DFT results

| Formula | Symmetry | Method | Remark | Energy of mixing from CuAlSeTe and CuAlSeS in the Cc structure [meV/atom] |
|---|---|---|---|---|
| triclinic Cu2Al2Se2TeS | #1 | DFT-LDA | doubtful: it includes the strain energy of another functional's geometry | 17.51 |